First-principles data

cubic GaAs, Se$_{\mathrm{As}}$-Sn$_{\mathrm{Ga}}$ associate, charge 0, atom: Se with 3 Ga at 2.46 Å and 1 Sn at 3.17 Å, part of the defect
functional: DFT-r2SCAN
ground-state Bader charge of Se: -0.77 e